Calculated properties

formula; symmetry; case; method; remark; result; expt.
Al4 Co1 Ir2 Ni1; P4mm, no. 99; -; PBEsol; -; "DOS within ~0.2 eV of EF 0.354 states/eV per atom; spin polarization near the Fermi level 18.57 %; maximum local spin moment 0.473 μ_B"; -
Al1 Cu6 Ti5; Immm, no. 71; -0.8% (010) biaxial strain; EAM (force field); doubtful: it relaxed to a cell whose proportions differ from the given one's by over 8%; atomic volume 14.6 Å³ per atom; -
Co5Al4; I4/mmm; -1.5% biaxial strain in the (001) plane; MEAM (force field); -; atomic volume 12.3 Å³ per atom; -
Co1 Fe1 Sc4; P4/mmm, no. 123; -; PBEsol+SOC; -; "DOS within ~0.2 eV of EF 0.700 states/eV per atom; maximum local spin moment 0.662 μ_B; magnitude of the largest atomic orbital magnetic moment 0.031 μ_B"; -
Hg2 S1 Se2 Zn1; P3m1, no. 156; -; r2SCAN; doubtful; ΔEf -0.22 eV atom⁻¹; -
Cu1 V7; I4/mmm, no. 139; -; PBEsol; without LO-TO splitting; highest Γ-point phonon frequency 305 cm-1; -
La2Fe17; R-3m; -; r2SCAN; -; magnetic moment per atom 2.20 μB per atom; -
VNi2Si2; I4/mmm; -; HSE06; -; calculated E_gap 0.00 eV; -
bromellite (BeO); -; -; HSE06; -; "calculated lowest direct band-gap energy E_dir 9.622 eV; hole effective mass (harmonic mean over directions) 0.940 m₀"; band gap 10.6 eV
Br2 Cl4 K2 Zr1; I4/m, no. 87; -; DD-r2SCANH; -; calculated lowest direct band-gap energy E_dir 6.282 eV; -
Ag2 Ca3 Ir2 N2 Sr1; Cmmm, no. 65; -; r2SCAN+SOC; -; "DOS within ~0.4 eV of EF 0.375 states/eV per atom; ΔE vs. Fmmm order -9.851 meV/atom"; -
Li6 O6 U1; R-3m, no. 166; +1% (0001) biaxial strain; r2SCAN+D4; -; calculated E_gap 2.38 eV; -
K1 Nb1 S2; P-6m2, no. 187; -; vdW-DF-C09; -; B0 82 GPa; -
Cu3SbSe4; I-42m; -2.25% biaxial strain in the (110) plane; HSE06; -; calculated E_gap 0.00 eV; unstrained Cu3SbSe4 (I-42m): band gap 0.31 eV (300 K, reported gaps scatter widely, probably defects, absorption)
B1 Cd1 H5; C2/c, no. 15; -1.5% (001) biaxial strain; DD-PBE0; -; calculated E_gap 4.25 eV; -
At2 Cl2 Cs2 Sn1; I4/mmm, no. 139; -; PBEsol; -; atomic volume 42.2 Å³ per atom; -
Cs1 F3 Mg1; Pm-3m, no. 221; -; HSE06; -; atomic volume 14.9 Å³ per atom; -
Bi1 Cr1 I6; C2, no. 5; -; r2SCAN+rVV10; -; electron effective mass m* 1.44 m₀; -
C4H6N4O3S2; P-1, no. 2; pressurized to 1 GPa; r2SCAN+D3(BJ); doubtful; hole effective mass (harmonic mean over directions) 5.296 m₀; -
2H-InAs; -; +4.5% shear deformation between [0001] and [1-100]; GFN1-xTB (tight binding); -; "elastic strain energy 1.945 meV/atom; shear stress τ 0.497 GPa"; -
Zr3TiSe8; Cmmm; -; GFN1-xTB (tight binding); -; calculated E_gap 0.00 eV; -
C10 Hg1 Mn2 O10; P-1, no. 2; -; sX-LDA; -; calculated lowest direct band-gap energy E_dir 3.370 eV; -
Nb2Fe3Ni; R-3m; spins up-up-down; PBEsol; -; "DOS within ~0.2 eV of EF 1.558 states/eV per atom; spin polarization near the Fermi level 4.11 %; maximum local spin moment 0.908 μ_B; total energy with respect to the ferromagnetically initialised state 78.70 meV per Fe atom"; -
C16H12N2O8PtS4; P-1, no. 2; -; TM; -; electron effective mass m* 1.36 m₀; -
Cr1 Pt6 V1; P-6m2, no. 187; -; PBEsol; -; calculated E_gap 0.00 eV; -
Li1 O2 Sm1; R-3m, no. 166; -; PBEsol; -; atomic volume 15.8 Å³ per atom; -
Ba2 Co1 O2 S2 Zn1; P3m1, no. 156; +2.4% (0001) biaxial strain; MACE-MPA-0 (machine-learned potential); -; atomic volume 22.6 Å³ per atom; -
H1 P1 Se5 Zn2; P-1, no. 2; -; r2SCAN; doubtful; electron effective mass m* 1.22 m₀; -
Co3 Mo1 Ti4; P4/mmm, no. 123; -; LAK; -; DOS within ~0.2 eV of EF 0.916 states/eV per atom; -
C4H8N10O8; P-1; at 4.5 GPa; r2SCAN+D3(BJ); -; calculated lowest direct band-gap energy E_dir 2.835 eV; -
Bi1 H1 In1 K1; P3m1, no. 156; -; rev-vdW-DF2; -; "single-crystal elastic constant C44 12.43 GPa; polycrystalline Poisson's ratio ν (Hill average) 0.241; aggregate compressional wave velocity VP 2.605 km s⁻¹; polycrystalline transverse sound velocity 1.522 km s⁻¹; Debye temperature derived from elastic moduli 163.6 K"; -
Sc2TiO; P63/mmc; +2% biaxial strain in the (0001) plane; PBEsol+DMFT; -; "largest local d moment surviving at long times in the paramagnet 0.225 μ_B; maximum instantaneous local moment of a d shell 1.690 μ_B; quasiparticle mass enhancement factor m*/mb 1.122"; -